{"formula": "loss of H⁺ from [Ir(OH)4(H2O)2]⁻ to give [Ir(OH)5(H2O)]²⁻ in aqueous solution", "xc": "ωB97M-V/C-PCM//B3LYP-D4 with no outer waters and a literature proton hydration energy", "remark": "the same calculation in ωB97M-V/SMD missed its lab check", "acid ionization constant (pK_a) at 25 °C": 17.8}
{"formula": "P21/c Hf0.5Zr0.5O2 with 9.38% of the cations replaced by Ge", "case": "fully relaxed, single Zr15Hf14Ge3O64 SQS", "xc": "r2SCAN+rVV10", "density (ρ) [g/cm³]": 7.705, "effective polar optical phonon frequency [cm^-1]": 341}
{"formula": "F/AlN(0001) at θ = 0.75 F per surface Al", "case": "Cl atom (bonded to Hf; one of 2 alike) of intact adsorbed HfCl4, 1.00 nm⁻² coverage", "xc": "PBEsol ΔSCF on r2SCAN+rVV10 geometries", "remark": "not checked against measurements; the slab has an unscreened polarization field; a bond of the surface opens", "Cl 2p3/2 binding energy minus that of Cl bonded to Hf in gaseous HfCl4 [eV]": -1.28}
{"formula": "*SiF3N(CH3)2 → *SiF2N(CH3)2 + *F on C54-TiSi2(111) (Si-terminated)", "xc": "optB88-vdW//rev-vdW-DF2", "remark": "the same calculation in rev-vdW-DF2 missed its lab check; the saddle is mainly another motion than the bond's breaking", "forward barrier E_a,fwd, referenced to the adsorbed reactant [eV]": 0.79, "transition-state energy relative to the gas-phase reactant [eV]": 0.17}
{"formula": "bulk CoCl2", "sg": "R-3m", "case": "etch reaction CoCl2(s) + 2 CH4(g) → Co(CH3)2(g) + 2 HCl(g)", "xc": "RPBE//r2SCAN+rVV10", "remark": "only r2SCAN+rVV10 has a lab check's verdict", "net reaction energy per atom removed [eV]": 4.60}
{"formula": "bare TiN(100)", "case": "reaction Si(nBu)(OH)3 → C4H11O3Si* + H* (by O-H scission, with the H going to the surface's N; Si(nBu)(OH)3 = butyltrihydroxysilane), 1.16 nm² cell, gas at 10 Pa", "xc": "transition-state theory on rev-vdW-DF2//r2SCAN+rVV10", "remark": "this method missed its lab check on sticking probabilities", "Arrhenius activation energy of the reaction from the adsorbed state at 250 °C [eV]": 0.37, "log10 of the first-order rate constant for reaction of the adsorbed species, in s⁻¹, at 250 °C": 10.8, "log10 of the backward rate constant (s⁻¹) at 250 °C": 9.3, "log10 of the site-normalized forward reaction rate in s⁻¹ at 250 °C, treating the reaction as irreversible": 4.3}
{"formula": "gas-phase dissociative electron attachment e⁻ + AsH(NMe2) → AsH + NMe2⁻", "xc": "CCSD(T)//ωB97X-D3(BJ)", "remark": "not checked against measurements", "thermochemical reaction threshold ΔE(0 K) [eV]": 1.81}
{"formula": "gaseous AsCl2(SH)", "case": "name: dichloro(sulfanyl)arsine", "xc": "binary-encounter-Bethe (BEB) theory on Hartree-Fock orbitals with an ωB97M-V threshold", "remark": "not checked against measurements", "maximum of the total ionization cross section σ_ion(E) for electron collisions [Å²]": 13.4, "electron energy at the ionization cross section maximum [eV]": 66}
{"formula": "hydrogen interstitial close to the amorphous ZrO2/amorphous Al2O3 interface", "case": "3.3 Å from interface 1 in a-ZrO2, bonded to 1 O for q = +1 and to 2 Zr for q = -1", "xc": "r2SCAN", "remark": "one site in one model; the glass itself may hold the carrier; the same calculation in HSE06 missed its lab check", "defect level (+1/-1) above E_V of a-ZrO2 [eV]": 3.05}
{"formula": "the gas-phase dissociative ionization e⁻ + InMe2(nPr) → InMe(nPr) + CH3⁺ + 2 e⁻", "xc": "r2SCAN-D4//ωB97X-D3(BJ)", "remark": "not checked against measurements", "thermochemical reaction threshold ΔE(0 K) [eV]": 12.56}
{"formula": "IrAl", "sg": "#221", "case": "freestanding 0.64 nm (110) film, 3 layers of atoms, upper face decorated with ordered nitrogen adatoms at an areal density of 7.9 nm⁻²", "xc": "r2SCAN", "remark": "the adsorbed layer is unstable against desorbing as molecules", "density of states at the Fermi energy per conductor atom [states/(eV atom)]": 0.636}
{"formula": "alpha-quartz SiO2", "sg": "#154", "case": "Si-site C neighboring an O vacancy defect, charge -1, spin 1/2, about C1 symmetry, nucleus: Si with 3 O at 1.61 to 1.65 Å and 1 C at 1.87 Å, 1.87 Å from the atom with the most spin", "xc": "HSE06", "Voronoi atomic spin population ρ [electrons]": 0.046, "atomic s spin population ρ_s (PAW sphere) [electrons]": -0.007, "p-orbital spin population in the atom's PAW sphere [electrons]": 0.002, "d-orbital spin population in the atom's PAW sphere [electrons]": 0.015}
{"formula": "W_Ga near the a-HfO2/a-InGa3Zn2O8 interface", "case": "1.5 Å from interface 1 on the amorphous InGa3Zn2O8 side", "xc": "HISS", "remark": "one site in one model; one charge is only metastable; the glass itself may hold the carrier; the same calculation in HSE06 missed its lab check", "defect level (+1/0) above E_V of a-InGa3Zn2O8 [eV]": 4.18}
{"formula": "gas-phase reaction ReBr(CO)5 → ReBr(CO)4 + CO", "xc": "PBE0-D3(BJ)", "d_reactant(Re-C), leaving ligand [Å]": 2.002, "sum of Wiberg-Mayer bond orders to the leaving ligand": 0.79, "relaxed bond force constant k_relaxed for the bond that dissociates [N/m]": 240, "q_Bader(leaving ligand) in the reactant [e]": -0.14, "bond snapping energy (electronic, unrelaxed fragments) [kJ mol⁻¹]": 204}
{"formula": "4H-SiC", "sg": "P63mc", "case": "In on Si's site, 4H polytype, charge 0, spin 1/2, on the hexagonal site of Si, about C1 symmetry, nucleus: Si with 4 C at 1.85 to 1.89 Å, 1.85 Å from the atom with the most spin", "xc": "PBEsol on HSE06 geometries", "Voronoi atomic spin population ρ [electrons]": 0.004}
{"formula": "In-Ga-Zn oxide (amorphous, 3:2:1 metal atomic ratio)", "case": "Ga atom (bonded to 4 O; 3.51 Å from the defect) at interstitial H (charge -1; as H on metal; nearest metals In at 1.7 Å, In at 2.0 Å, Ga at 2.6 Å, Ga at 2.7 Å and Ga at 3.5 Å)", "xc": "r2SCAN", "remark": "such values missed their lab check; a learned potential made the glass; usually not the lowest form at this charge", "C_Q (e²qQ/h) of ⁷¹Ga [MHz]": -20.7, "quadrupole asymmetry parameter η": 0.21}